r2SCAN+D3(BJ) gives InGaAl2B2Sb6 (P1) an enthalpy of mixing ΔH_mix from the Cm end members GaAlBSb₃ and InAlBSb₃ of 1.915 meV per atom.